Computed values

Compound; Case; Functional; Remark; Hf 4f binding-energy shift from gaseous HfF4 (Fermi-level reference for the solid, vacuum-level reference for the gas) [eV]
TiN(001)/m-HfO2(010)/TiN(001) stack with 3.7 extra O atoms per nm²; "Hf atom (bonded to 6 O at 1.99 to 2.27 Å; 3.4 Å from the defect's centre; 3.5 Å into the monoclinic HfO2(010) from the electrode's outer plane) at La on Hf's site (2.8 Å into the monoclinic HfO2(010) from the electrode's outer plane) in a stack"; r²SCAN ΔSCF; "atoms' shifts narrowly missed their lab check; one small model of the interface; the oxide's binding energies are probably too high"; -8.98
monoclinic HfO2(010) between W(110) electrodes; "Hf atom (bonded to 5 O at 2.08 to 2.17 Å and 1 W at 3.18 Å; 4.3 Å from the defect's centre; 3.0 Å into the monoclinic HfO2(010) from the electrode's outer plane) at C on O's site (1.4 Å outside the electrode's outer plane) in a stack"; PBEsol ΔSCF on r²SCAN geometries; "atoms' shifts narrowly missed their lab check; one small model of the interface; atoms move off their sites; a final state screened by an electron from the metal, up to 1 eV under the poorly screened one; the oxide's binding energies are probably too high"; -8.72
TaC–monoclinic HfO2–TaC junction with all three layers (001)-oriented; "Hf atom (bonded to 4 O at 2.02 to 2.18 Å and 1 C at 2.34 Å; 1.8 Å from the defect's centre; 2.4 Å into the monoclinic HfO2(001) from the electrode's outer plane) at an O vacancy (2.1 Å into the monoclinic HfO2(001) from the electrode's outer plane) in a stack"; PBEsol ΔSCF on r²SCAN geometries; "atoms' shifts narrowly missed their lab check; one small model of the interface; the stack has a lower, rebuilt form; atoms move off their sites; a final state screened by an electron from the metal, up to 1 eV under the poorly screened one; the oxide's binding energies are probably too high"; -8.90
monoclinic HfO2(001) between Ti3AlC(001) electrodes; "Hf atom (bonded to 1 N at 2.06 Å and 5 O at 2.09 to 2.41 Å; bonded to the added N; 2.9 Å into the monoclinic HfO2(001) from the electrode's outer plane) at N on O's site (1.7 Å into the monoclinic HfO2(001) from the electrode's outer plane) in a stack"; LAK ΔSCF on r²SCAN geometries; "atoms' shifts narrowly missed their lab check; one small model of the interface; atoms move off their sites; the stack's own moments are left out; a final state screened by an electron from the metal, up to 1 eV under the poorly screened one; the oxide's binding energies are probably too high"; -8.83